According to r2SCAN+rVV10, CuInO₅As [P1̄] has a theoretical density of 5.73 g cm⁻³, an energy above the convex hull of competing phases of 27 meV atom⁻¹ and a cohesive energy (E_coh) of 4.44 eV/atom.
At the DFT (r2SCAN) level, Mo₄Si (molybdenum silicide) [Pccm] shows a theoretical density of 9.22 g cm⁻³, an energy above the convex hull of competing phases of 33 meV atom⁻¹, a cohesive energy (E_coh) of 5.67 eV/atom and an electronic DOS g(E_F) of 0.47 per eV per atom.
At the DFT (r2SCAN) level, YTiN (yttrium titanium nitride) [P3̄] shows a theoretical density of 5.01 g cm⁻³, an energy above the convex hull of competing phases of 84 meV atom⁻¹, a cohesive energy (E_coh) of 5.83 eV/atom and an electronic DOS g(E_F) of 0.57 per eV per atom.
According to r2SCAN+U, Fe₉F₃₁ (iron fluoride) [P3̄m1] has a theoretical density of 3.44 g cm⁻³ and an energy above the convex hull of competing phases of 50 meV atom⁻¹.
At the DFT (r2SCAN) level, LaAlZrO₅ (lanthanum aluminum zirconium oxide) [C2] shows a theoretical density of 6.12 g cm⁻³, an energy above the convex hull of competing phases of 76 meV atom⁻¹ and a cohesive energy (E_coh) of 7.02 eV/atom.
According to r2SCAN+rVV10, Nb₂SeS₂ [P6₃22] has a theoretical density of 5.71 g cm⁻³, an energy above the convex hull of competing phases of 12 meV atom⁻¹ and a cohesive energy (E_coh) of 5.73 eV/atom.
According to DFT (r2SCAN), PbGaNi₂Fe₂Y₁₂ [Immm] has a theoretical density of 5.66 g cm⁻³, a cohesive energy (E_coh) of 4.37 eV/atom and an electronic DOS g(E_F) of 0.522 per eV per atom.
At the DFT (r2SCAN) level, TiNiSi-type NiMnGe shows a theoretical density of 7.83 g cm⁻³, an energy above the convex hull of competing phases of 14 meV atom⁻¹, a cohesive energy (E_coh) of 4.24 eV/atom and an electronic DOS g(E_F) of 0.45 per eV per atom.
At the DFT (r2SCAN) level, Ca2SnSiTe6 [P-1] shows a theoretical density of 4.60 g cm⁻³, an energy above the convex hull of competing phases of 46 meV atom⁻¹ and a cohesive energy (E_coh) of 3.39 eV/atom.
According to DFT-PBEsol, Mn₂Hf₃MoN₃ (manganese hafnium molybdenum nitride) [Cmme] has a theoretical density of 12.17 g cm⁻³, an energy above the convex hull of competing phases of 105 meV atom⁻¹ and an electronic DOS g(E_F) of 0.45 per eV per atom.
At the r2SCAN+rVV10 level, SiTeS₄ [I4/mcm] shows a theoretical density of 3.24 g cm⁻³, an energy above the convex hull of competing phases of 271 meV atom⁻¹, a cohesive energy (E_coh) of 3.38 eV/atom and an electronic DOS g(E_F) of 0.03 per eV per atom.
According to r2SCAN+U, CoBO₃ [R3̄c] has a theoretical density of 4.99 g cm⁻³.
According to DFT (r2SCAN), MnIrSi (manganese iridium silicide) [P6̄2m] has a theoretical density of 10.85 g cm⁻³, an energy above the convex hull of competing phases of 36 meV atom⁻¹, a cohesive energy (E_coh) of 5.69 eV/atom and an electronic DOS g(E_F) of 0.25 per eV per atom.
According to DFT (r2SCAN), PrZn₃MnN₄ (praseodymium zinc manganese nitride) [Pm] has a theoretical density of 6.64 g cm⁻³, an energy above the convex hull of competing phases of 53 meV atom⁻¹ and an electronic DOS g(E_F) of 0.09 per eV per atom.
At the r2SCAN+rVV10 level, Mg2Ti(CN2)N2 [R-3m] shows a theoretical density of 3.38 g cm⁻³, an energy above the convex hull of competing phases of 152 meV atom⁻¹ and a cohesive energy (E_coh) of 5.49 eV/atom.
According to DFT (r2SCAN), ZnNbF₆ (zinc niobium fluoride) [P1̄] has a theoretical density of 4.51 g cm⁻³, an energy above the convex hull of competing phases of 34 meV atom⁻¹ and a cohesive energy (E_coh) of 4.63 eV/atom.
At the DFT (r2SCAN) level, LaYMgO4 [Pnma] shows a theoretical density of 5.74 g cm⁻³, an energy above the convex hull of competing phases of 158 meV atom⁻¹ and a cohesive energy (E_coh) of 6.41 eV/atom.
According to DFT (r2SCAN), La2FeNi9 [Immm] has a theoretical density of 8.40 g cm⁻³, an energy above the convex hull of competing phases of 9 meV atom⁻¹, a cohesive energy (E_coh) of 4.75 eV/atom and an electronic DOS g(E_F) of 0.64 per eV per atom.
According to r2SCAN+rVV10, CoTi2Te5 [P3m1] has a theoretical density of 6.39 g cm⁻³, an energy above the convex hull of competing phases of 36 meV atom⁻¹, a cohesive energy (E_coh) of 4.04 eV/atom and an electronic DOS g(E_F) of 0.47 per eV per atom.
When NbAs (tetragonal, I41md) is measured, the density is 7.93 g/cm³. According to DFT (r2SCAN), niobium arsenide [Pnma] has a theoretical density of 7.71 g cm⁻³, a cohesive energy (E_coh) of 5.37 eV/atom and an electronic DOS g(E_F) of 0.36 per eV per atom.
According to DFT (r2SCAN), La₃Ga₂P (lanthanum gallium phosphide) [Cmmm] has a theoretical density of 5.65 g cm⁻³, an energy above the convex hull of competing phases of 40 meV atom⁻¹, a cohesive energy (E_coh) of 4.50 eV/atom and an electronic DOS g(E_F) of 0.70 per eV per atom.
At the DFT (r2SCAN) level, Ag2OF [Cmme] shows a theoretical density of 7.33 g cm⁻³, an energy above the convex hull of competing phases of 80 meV atom⁻¹, a cohesive energy (E_coh) of 2.94 eV/atom and an electronic DOS g(E_F) of 0.27 per eV per atom.
At the DFT (r2SCAN) level, BaAl₂Ge (barium aluminum germanide) [Pmmn] shows a theoretical density of 4.39 g cm⁻³, an energy above the convex hull of competing phases of 51 meV atom⁻¹, a cohesive energy (E_coh) of 3.68 eV/atom and an electronic DOS g(E_F) of 0.31 per eV per atom.
At the r2SCAN+rVV10 level, GaS₂ (gallium sulfide) [Cc] shows a theoretical density of 3.12 g cm⁻³ and a cohesive energy (E_coh) of 3.59 eV/atom.